DFT results

According to PET-OMat-S (machine-learned potential), the (110) surface of MnFe4Ni5 (space group P4/m) (7.8 Å film) has a surface energy of 2.5 J/m2.
According to HSE06, the (001) surface of Ti4PdS8 (space group I-4m2) (9.9 Å film) (remark: doubtful: it includes the strain energy of another functional's geometry) has a surface energy of 0.3 J/m2.
At the PBEsol level, tetragonal LaPtAuAl₂(100) surface (space group P4/nmm) (d_slab = 4.4 Å) shows a surface energy of 1.3 J/m2.
According to r²SCAN+SOC, tetragonal AuCu₂Zn(100) surface (space group I4/mmm) (d_slab = 7.5 Å) has a surface energy of 1.4 J/m2.
According to HSE06, orthorhombic TiPt₂(010) surface (space group Immm) (d_slab = 9.4 Å) (remark: doubtful: it includes the strain energy of another functional's geometry) has a surface energy of 2.7 J/m2.
At the HSE12s level, tetragonal ZrTaIr₂(110) surface (space group P4/mmm) (d_slab = 6.3 Å) (remark: doubtful: it includes the strain energy of another functional's geometry) shows a surface energy of 2.5 J/m2.
According to optB88-vdW, the (11-20) surface of RbBrF2 (space group R-3m) (4.6 Å film) (remark: doubtful: it includes the strain energy of another functional's geometry) has a surface energy of 0.2 J/m2.
At the r2SCAN level, trigonal Pt₂AuTe₃(0001) surface (space group P3̄m1) (d_slab = 5.1 Å) shows a surface energy of 0.2 J/m2.
At the MS-PBEl level, fluorite protactinium dioxide(111) surface (d_slab = 12.5 Å) (remark: doubtful: it includes the strain energy of another functional's geometry) shows a surface energy of 0.9 J/m2.
At the r2SCAN level, orthorhombic Ba₃SiI₂(010) surface (space group Fddd) (d_slab = 6.9 Å) shows a surface energy of 0.3 J/m2.
At the SevenNet-l3i5 (machine-learned potential) level, orthorhombic HfAu₄Ga(100) surface (space group Cmmm) (d_slab = 4.9 Å) shows a surface energy of 0.6 J/m2.
According to PBEsol, trigonal BaSrZn₂Sn₂(112̄0) surface (space group P3̄m1) (d_slab = 6.9 Å) has a surface energy of 0.9 J/m2.